First-principles data

compound  space group  system  functional  remark  result
wurtzite ZnO  P63mc  Ag on Zn's site next to Al on Zn's site, charge +1, C1 symmetry, local vibrational mode: the 4th highest of 8, mostly of atoms other than the defect's Al  r2SCAN  its lab check passed, but had no case like this  harmonic wavenumber 659 cm-1
Ag  Fm-3m  vanadium (V, which isn't a vacancy) on Ag's site next to a vacancy of Ag, in the lowest form on its migration path  r2SCAN  a rival form or path lies close; the same calculation in PBEsol missed its lab check  relaxation volume -6.2 Å³
clean (100) surface of germanium with p(2×2) ordering of buckled dimers  -  surface Ge atom (bonded to 3 Ge, and to Cl of the adsorbate; 0.6 Å below the adsorbate-free surface's top heavy atom; one of 2 alike) beside the adsorbed product of the step ZrCl4 → ZrCl3* + Cl*, coverage 0.78 per nm²  HSE06 ΔSCF on r2SCAN+rVV10 geometries  its lab check passed, but had no case like this; a 3p hole stands in for the 3d one; the product may have lower forms  core-level Ge 3d5/2 binding energy (from the vacuum level of the adsorbate-free surface, calibrated to one measured line) 34.32 eV; core-level Ge 3d5/2 binding-energy shift (relative to the substrate's own line) 0.50 eV
clean In0.5Ga0.5As(110) surface  -  intact adsorbed pyridine, coverage 0.69 per nm²  r2SCAN on r2SCAN+rVV10 geometries  the alloy is an ordered stand-in  shift of the vacuum level by the adsorbate (relative to the adsorbate-free surface) -0.93 eV
wurtzite GaN  P6_3mc  Be substituting for Ga adjacent to a N monovacancy, in its lowest form at each charge  DD-r2SCAN  not checked against measurements  relaxation volume (charge 0) -8.0 Å³; slope of the formation energy with tensile biaxial strain in the (001) plane (charge 0) 283 meV/%; slope of the formation energy with tensile strain under uniaxial stress along [100] (charge 0) 95 meV/%
sapphire (Al2O3)  -  C substituting for O, charge +4  r2SCAN  such values missed their lab check, which had only other elements; metastable, as the same atoms form a lower defect  initial-state Al 2p binding-energy shift from the perfect crystal (one atom 2.0 Å from the defect's centre) 2.13 eV; initial-state Al 2p binding-energy shift from the perfect crystal (one atom 2.1 Å from the defect's centre) 2.16 eV; initial-state Al 2p binding-energy shift from the perfect crystal (one atom 2.2 Å from the defect's centre) 1.69 eV; initial-state Al 2p binding-energy shift from the perfect crystal (one atom 2.8 Å from the defect's centre) 1.60 eV; initial-state Al 2p binding-energy shift from the perfect crystal (one atom 3.1 Å from the defect's centre) 1.75 eV
free-standing single-layer hexagonal BN  -  recoil ejection of N from the surface, kick along the outward normal to the N atom, which has 3 N-B bonds to the surface and is outermost, 4.06 nm² cell at 0 K  PBEsol on r2SCAN geometries  not checked against measurements  frozen-atom removal energy (to take neutral N far away with every atom frozen) 13.56 eV
the aqueous cleavage of the Cd-S bond of Cd(OH)(H2O)2-SH (a cluster model of CdS) by HBr  -  3 further explicit waters, etchant at 1 mol/L, its parts already together, a path on which the metal first binds the new group  B3LYP-D4/C-PCM  this method missed its lab check; the metal has fewer neighbors than in many solids, so may react far more easily than its film; the metal may hold too few waters; ωB97M-V's barriers on metals are below measured ones  Gibbs energy rise at 25 °C (between the two points that set ωB97M-V's barrier) 63.3 kJ/mol